Computed values

Within r2SCAN-L, TaMo (Fd-3m) is found to have a density of states within about 0.2 eV of the Fermi level of 0.747 states/eV per atom and a mean Fermi velocity of 6.422 10⁵ m/s.
WVS₃Te (P3m1) was studied in HSE03, where its computed band gap equals 0.0 eV.
Within hybrid DFT (HSE06), Ti4CN2O (P2/m) is found to have a computed band gap of 0.0 eV.
BeMg$_{3}$Se$_{4}$ (I-42m) was studied in DFT (PBEsol), where its electron effective mass equals 0.19 electron masses.
Within BEEF-vdW, ScGaSe₂Te (Imm2) is found to have a volume of 27 Å³ per atom.
Within vdW-DF3-opt2, V3Zn (Pm-3n) (remark: without LO-TO splitting) is found to have a highest zone-center phonon of 269 cm⁻¹.
Within HISS, Pd$_{3}$Zn (Pm-3m) is found to have a volume of 15 Å³ per atom.
In2GaAlP4 (R3m) was studied in hybrid DFT (HSE06), where its computed smallest direct gap equals 1.788 eV.
TiPtHg (P4/nmm) (strained +1.2% in shear between [100] and [001]) was studied in MACE-MPA-0 (machine-learned potential) (remark: without LO-TO splitting), where its highest zone-center phonon equals 184 cm⁻¹.
Within HISS, K$_{4}$Na$_{2}$PAs (P-6m2) is found to have an elastic Debye temperature of 253.5 K.
Within hybrid DFT (HSE06), LuO2 (C2/m) is found to have a computed band gap of 5.9 eV.
Within DFT (r2SCAN), In$_{2}$Al$_{2}$AsSb$_{3}$ (Pmm2) (remark: without LO-TO splitting) is found to have a highest zone-center phonon of 329 cm⁻¹.
ZnAlAsS (R3m) was studied in DFT (PBEsol), where its bulk modulus equals 72 GPa.
Pb$_{2}$CdSn$_{2}$S$_{5}$ (R-3m) (+0.75% (0001) biaxial strain) was studied in DFT (r2SCAN) (remark: without LO-TO splitting), where its highest zone-center phonon equals 240 cm⁻¹.
LaCuS2 (Pmma) was studied in DFT (r2SCAN), where its computed band gap equals 0.4 eV.
Within HSE12, Pt$_{5}$Au (P4/mmm) (+2.4% (001) biaxial strain) (remark: doubtful) is found to have an energy relative to the unstrained cell of -1.407 meV/atom.
TaW$_{3}$Ag$_{2}$ (Cmmm) was studied in r2SCAN+rVV10 (remark: doubtful: it includes the strain energy of another functional's geometry), where its formation energy equals 0.4 eV per atom.
Within revM06, Ca3ZnN2O (P4/mmm) is found to have a computed band gap of 3.0 eV.
Within hybrid DFT (HSE06), AgZnAlTe$_{3}$ (Cm) (remark: without LO-TO splitting) is found to have a highest zone-center phonon of 333 cm⁻¹.
Within r2SCAN+D3(BJ)-ATM, SrScAgSe$_{3}$ (Cmcm) is found to have a hole mass (harmonic mean over directions) of 0.426 m_e.
Within DFT (PBEsol), CaTlSbBr2Cl4 (C2) (-3% uniaxial strain along [001]) is found to have a volume of 33 Å³ per atom.
CaSn$_{2}$ (P-3m1) (uniaxial strain ε = +1.5% along [11-20]) was studied in optPBE-vdW, where its computed band gap equals 0.0 eV.
Within DFT (r2SCAN), In$_{3}$Al$_{3}$NP$_{5}$ (P3m1) (uniaxial strain ε = +1.5% along [1-100]) is found to have a volume of 21 Å³ per atom.
Within DFT (r2SCAN), YO (P6$_{3}$/mmc) is found to have a density of 6.201 g/cm³, a mean distance to the nearest neighbour of 2.413 Å, a lattice constant a of 3.382 Å, a lattice constant c of 5.672 Å and a mean distance from the Y site to its 6 nearest neighbours of 2.413 Å.
ScIn3 (I4/mmm) (on the lattice of YIn3) was studied in hybrid DFT (HSE06), where its computed band gap equals 0.0 eV.
Within DFT (PBEsol), KIrO2 (P63/mmc) is found to have an elastic Debye temperature of 423.2 K.
Within DFT (r2SCAN), Sr$_{3}$CaZn$_{2}$ (P4/mmm) is found to have a volume of 36 Å³ per atom.
CaCuZn (Imma) was studied in DFT (r2SCAN), where its phonon-limited resistivity at 300 K equals 17 μΩ cm.
MgZnGeS4 (I-4) (+1.2% uniaxial strain along [110]) was studied in DFT (PBEsol), where its volume equals 21 Å³ per atom.
In$_{2}$Ga$_{2}$PSb$_{3}$ (P3m1) (uniaxial strain ε = +0.8% along [0001]) was studied in DFT (PBEsol), where its lowest optical phonon at the zone centre (negative if imaginary) equals 26.91 cm⁻¹.
Within PBEsol+D3(BJ), Zn$_{3}$InAlS$_{6}$ (R3) (remark: doubtful: it includes the strain energy of another functional's geometry) is found to have a formation energy of -0.9 eV per atom.
Zr$_{2}$Pt$_{2}$GeSn (R3m) was studied in MN15, where its computed smallest direct gap equals 2.960 eV.